DFT results

[r2SCAN+rVV10] a-SiO₂ slab with 4.1 surface OH per nm², reaction Co(CO)3(NO) → Co(CO)2(NO)* + CO at a full inhibitor layer of (dimethylamino)trimethylsilane (bound by SiMe3(NMe2) + H* → SiC3H9* + C2H7N; 2.8 per nm²), less one molecule per cell,, in-plane cell area 1.45 nm² (remark: not checked against measurements; from a constrained structure, not a true saddle; one patch of a glass that a learned potential made; the slab has a lower form): ΔE_TS (vs. separated reactants) = 1.12 eV, E_a from the adsorbed state = 1.73 eV, transition-state energy difference between the inhibited and uninhibited surfaces (inhibited − uninhibited, each at its best site) = 0.23 eV
[r2SCAN+rVV10] O-terminated TiN(111) with 1 ML O on the sites of the next N layer and H on 1/3 of the O atoms, reaction Ru(cymene)(chd) → C16H21Ru* + H* (by C-H scission; Ru(cymene)(chd) = (1,3-cyclohexadiene)(p-cymene)ruthenium), in-plane cell area 0.93 nm² (remark: this method missed its lab check on barriers; crowded by its periodic images): E_a from the adsorbed state = 3.15 eV, ΔE_TS (vs. separated reactants) = 1.79 eV
[transition-state theory on optB88-vdW//r2SCAN+rVV10] bare Cu(110), MoCl5 adsorbed on a full inhibitor layer of aniline (bound by aniline → C6H6N* + ½ H2; 3.7 per nm²), less one molecule per cell,, 1.08 nm² cell (remark: not checked against measurements; with estimated vibrations): Arrhenius activation energy for molecular desorption (400 °C) = 3.21 eV, log10 of the molecular desorption rate constant in s⁻¹ at 250 °C = -12.7, log10 of the molecular desorption rate constant in s⁻¹ at 400 °C = -5.7, log10 of the molecular desorption rate constant in s⁻¹ at 550 °C = -1.4
[transition-state theory on rev-vdW-DF2//r2SCAN+rVV10] a-HfO₂ slab with 6.7 surface OH per nm², MoCl5 adsorbed on a full inhibitor layer of bis(dimethylamino)dimethylsilane (bound by SiMe2(NMe2)2 + H* → SiC4H12N* + C2H7N; 1.7 per nm²), less one molecule per cell,, in-plane cell area 1.19 nm² (remark: not checked against measurements; its electronic state is in doubt; one patch of a glass that a learned potential made; with estimated vibrations): log10 of the molecular desorption rate constant in s⁻¹ at 250 °C = 12.5
[transition-state theory on r2SCAN+rVV10] clean Ru(101̄0) surface, reaction [C6H6N]* + MoCl5 → Cl* + [C6H6N]MoCl4* at a full inhibitor layer of aniline (bound by aniline → C6H6N* + ½ H2; 3.3 per nm²), at a gas pressure of 10 Pa, in a 0.92 nm² simulation cell (remark: not checked against measurements; each molecule is taken to wait as the bound ion; its electronic state is in doubt; r2SCAN+rVV10's magnetism here may be an artefact; the adsorbed precursor is ionized, so this holds only at about one per cell; with estimated vibrations): Arrhenius activation energy for reaction from the adsorbed state (400 °C) = 0.67 eV, log₁₀ of the Arrhenius prefactor for the surface reaction starting from the adsorbed state, in s⁻¹, at 400 °C = 10.9, decadic logarithm of the rate coefficient in s⁻¹ for reaction out of the adsorbed state at 400 °C = 5.9, log10 of forward reaction events per site per second at 400 °C, disregarding the reverse reaction = 4.1
[r2SCAN+rVV10] a-MoO₃ surface (4.1 OH nm⁻²) representing the native oxide of molybdenum, reaction [C6H5N]H* + Ru(EtCp)2 → [C6H5N]Ru(EtCp)* + EtCpH (Ru(EtCp)2 = bis(ethylcyclopentadienyl)ruthenium) at a full inhibitor layer of aniline (bound by aniline + OH* → C6H6N* + H2O; 2.7 per nm²), less one molecule per cell,, in-plane cell area 1.46 nm² (remark: not checked against measurements; one patch of a glass that a learned potential made): ΔE_TS (vs. separated reactants) = 1.41 eV, E_a from the adsorbed state = 2.38 eV, reaction energy from the separated reactants to the adsorbed products = 0.44 eV
[transition-state theory on optB88-vdW//r2SCAN+rVV10] bare W(110), reaction SiH3(NSi2H6) → SiH2(NSi2H6)* + H* at a full inhibitor layer of aniline (bound by aniline → C6H6N* + ½ H2; 2.7 per nm²), less one molecule per cell,, 1.48 nm² cell, gas at 10 Pa (remark: not checked against measurements; from a constrained structure, not a true saddle; with estimated vibrations): log10 of net reaction events per site per second at 150 °C, disregarding competing reactions = 4.4, log10 of net reaction events per site per second at 250 °C, disregarding competing reactions = 4.3, log10 of net reaction events per site per second at 350 °C, disregarding competing reactions = 4.3
[transition-state theory on ωB97M-V//r2SCAN+rVV10] a-Al₂O₃ slab with 7.2 surface OH per nm², reaction O-H* + Si3H8 → O-SiH2(SiH3)* + SiH4, at a gas pressure of 10 Pa, in a 1.11 nm² simulation cell (remark: r2SCAN+rVV10 missed its lab check on sticking probabilities; includes a surface proton's move; one patch of a glass that a learned potential made; other bonds change too; the slab has a lower form; with estimated vibrations): Arrhenius activation energy for reaction from the adsorbed state (250 °C) = 1.09 eV
[transition-state theory on optB88-vdW//r2SCAN+rVV10] hydroxylated rutile SnO2(110), with 4.7 terminal OH and 4.7 bridging OH per nm², reaction O-H* + Ru(tmm)(CO)3 → O-Ru(CO)3(tmm·H)* (Ru(tmm)(CO)3 = tricarbonyl(trimethylenemethane)ruthenium) at a full inhibitor layer of (dimethylamino)trimethylsilane (bound by SiMe3(NMe2) + H* → SiC3H9* + C2H7N; 2.3 per nm²), 1.29 nm² cell, gas at 10 Pa (remark: not checked against measurements; from a constrained structure, not a true saddle; other bonds change too; sensitive to the slab's thickness; the final products' energy is unknown; with estimated vibrations): log10 of net reaction events per site per second at 150 °C, disregarding competing reactions = -36.8, log10 of net reaction events per site per second at 250 °C, disregarding competing reactions = -29.9, log10 of net reaction events per site per second at 350 °C, disregarding competing reactions = -25.2
[HSE06-D3(BJ)//r2SCAN+rVV10] hexagonal La₂O₃(0001) surface with a hydroxyl density of 10.0 OH/nm², reaction [C6H6N]* + MoCl5 → Cl* + [C6H6N]MoCl4 at a full inhibitor layer of aniline (bound by aniline + OH* → C6H6N* + H2O; 3.3 per nm²), in-plane cell area 1.20 nm² (remark: not checked against measurements; from a constrained structure, not a true saddle; the constraint may raise the top; the slab has a lower form; the surface has many forms, and lower ones may exist): ΔE_TS (vs. separated reactants) = -0.77 eV
[r2SCAN+rVV10] Si(100)-(2×1), with one H on each dimer atom, carrying the product of Si-H* + MoO2Cl2 → Si-MoO2Cl* + HCl (with one of its O inserted into a bond of the surface), H2 adsorbed, in-plane cell area 1.18 nm² (remark: the precursor's own reaction is doubtful): shortest distance from the molecule's H to the surface's Mo = 1.82 angstrom, largest adsorption-induced H–H bond stretch in the molecule = 19 %
[r2SCAN+rVV10] Si-H/NH-terminated β-Si₃N₄(0001) (6.0 and 6.0 nm⁻², respectively), reaction Si-H* + MoCl5 → Si-Cl* + MoHCl4, in-plane cell area 1.50 nm² (remark: this method missed its lab check on barriers): ΔE_TS (vs. separated reactants) = 0.30 eV